Computed values

CuMoO4-III (space group P-1) / Meep, on r²SCAN+U with the gap of HSE06 / wire-grid extinction ratio at 365 nm 3.1 dB / wire-grid transmittance at 365 nm 91 %
trigonal SnH6S2Cl6 (11-21) surface (space group P321) / r²SCAN+rVV10 (remark: perhaps lowered by a distortion) / surface energy 0.22 J/m²
monoclinic barium disulfide (space group C2/c) / BSE on r²SCAN / linear dichroism of the S K edge 0.72 Mb / depth of the S K edge's first peak under the conduction band by the Bethe-Salpeter equation 2.1 eV
Zn3BeS4 (space group R3m) / DFT (r2SCAN) / lattice thermal conductivity in its best direction at 300 K by the Boltzmann equation in r2SCAN 19.30 W/(m K) / rise in the lattice thermal conductivity in r2SCAN at 300 K with one isotope of each element 7.0 %
Ge2SeS (space group P21/m), (10-3) surface / DFT (r2SCAN) / surface energy 0.14 J/m²
tetragonal InZn2LiS4 (space group I-42m) / HSE06+D3 / calculated least direct gap 3.37 eV / density 3.90 g/cm³ / energy above competing phases 6 meV/atom
monoclinic zinc tungsten oxide (space group P2/c) / perturbation theory (r²SCAN+U) / electronic permittivity, as AMSET was given it 4.8
monoclinic BiLaCaSrO6 (space group Pc) / r²SCANh / calculated band gap 3.89 eV
monoclinic ZnNa2O2 (space group P2_1/c) / strained cells' stresses (r²SCAN) / longitudinal modulus, as AMSET was given it 111 GPa
In4As3P (space group Pmm2) / r²SCAN+rVV10 / calculated band gap 0.33 eV
YCuAs2 (space group P4/nmm) / PBEsol with the coupling to phonons / Sommerfeld coefficient γ 2.88 mJ/(mol K²)
orthorhombic Bi5Th4Ca (space group Immm) / the Boltzmann equation for a metal (on r²SCAN's electron-phonon coupling, with PBEsol's spin-orbit correction) / mean free path of electrons at 300 K in r2SCAN, with any correction for spin-orbit coupling 5.0 nm / phonon-limited resistivity at 300 K in r2SCAN, with any correction for spin-orbit coupling 53.03 μΩ cm / resistivity at 300 K of a square wire 8 nm wide in r2SCAN, with any correction for spin-orbit coupling 52.4 μΩ cm / Drude lifetime of the electrons at 300 K in r2SCAN, with any correction for spin-orbit coupling 9.9 fs / ratio of the highest to the lowest resistivity by direction 1.97 / phonon-limited resistivity at 300 K along the best direction 41.78 μΩ cm
tetragonal TlTh2 (101) surface (space group I4/mcm) / DFT (r2SCAN) / work function 3.25 eV
monoclinic Y3LaS6 (20-1) surface (space group P2_1/m) / r²SCAN+rVV10 / surface energy 0.83 J/m²
hexagonal ZrSc (space group P-6m2) / DFT (r2SCAN) / bulk modulus 75 GPa
L10 manganese aluminum / r²SCAN+DMFT at 600 K with a fixed double counting, paramagnetic, with an assumed rate for phonons / paramagnet's resistivity at 600 K by DMFT 145 μΩ cm / paramagnet's Seebeck coefficient at 600 K by DMFT 0.0 μV/K